Calculated properties

| Formula | Space group | System | Method | Remark | Result |
|---|---|---|---|---|---|
| intermetallic Sr3CaPt2Pd | R3m | - | r²SCAN+SOC | - | volume 27.2 Å³ per atom |
| TlCoBiCl6 | P312 | (11-20) surface, 13.4 Å film | HISS | - | magnetic moment 0.33 μB per atom |
| intermetallic TaPtAl | F-43m | - | r²SCAN+SOC | - | electron effective mass 0.19 electron masses |
| intermetallic CsKIn2Pb2 | P4mm | Va(K)[0], cell size N_atoms = 24 | r2SCAN | - | mean outward shift of the defect site's first shell of neighbours -0.053 Å; largest shift of a host atom 0.092 Å |
| strontium titanium nickel arsenide SrTiNiAs2 | I-4m2 | - | SevenNet-0 (machine-learned potential) | - | bulk modulus 56 GPa |
| NaTl2CrCl6 | P-3m1 | (11-20) surface, 6.9 Å film | PBEsol | - | magnetic moment 0.30 μB per atom |
| lithium platinum hydride Li2PtH6 | Fm-3m | Fe(Pt), 1 out of 8 | r2SCAN | - | net spin moment of the cell 2 μB; largest spin moment on one atom 1.780 μB |
| Ag2CuIn4 | C2/m | (110) surface, 8.1 Å film | HSE12s | - | computed band gap 0.00 eV |
| BiSbSe2Te | P21/m | - | r²SCAN+D3(BJ) | - | hole mass (harmonic mean over directions) 0.335 m_e |
| intermetallic Sc3PdNi2 | P4/mmm | (110) surface, 8.9 Å thick film | r²SCAN+rVV10 | - | density of states within about 0.2 eV of the Fermi level 0.605 states/eV per atom |
| BaSrAu4 | Immm | - | PET-OMat-S (machine-learned potential) | - | bulk modulus 45 GPa |
| scandium indium aluminum nitride Sc4InAl2N7 | Cm | Va(Sc)[0] (site 4 of 4), cell size N_atoms = 42 | PBEsol | doubtful | net spin moment of the cell 0.477 μB; largest spin moment on one atom 0.088 μB |